Simulation summary

SSr3Te2 (I4/mmm) by GGA-PBEsol → harmonic average of the effective mass of holes over crystal directions 0.336 m_e, Hill-averaged shear modulus GH 24.46 GPa, modulus of elasticity (Hill average) 60.68 GPa, c11 68.94 GPa, c12 34.08 GPa